Computed values

NaLi<sub>2</sub>Mg<sub>6</sub>Ga<sub>3</sub>Te<sub>12</sub> (Pmn2<sub>1</sub>, #31) was studied in r2SCAN+rVV10, where its crystallographic density D<sub>x</sub> equals 4.12 g cm⁻³, its energy above the convex hull of competing phases equals 18 meV per atom and its crystal binding energy relative to isolated atoms equals 3.12 eV atom⁻¹.
Within r2SCAN+rVV10, BaY<sub>2</sub>PdO<sub>5</sub> (P4/mbm, #127) is found to have a crystallographic density D<sub>x</sub> of 6.75 g cm⁻³, an energy above the convex hull of competing phases of -18 meV per atom and a crystal binding energy relative to isolated atoms of 6.32 eV atom⁻¹.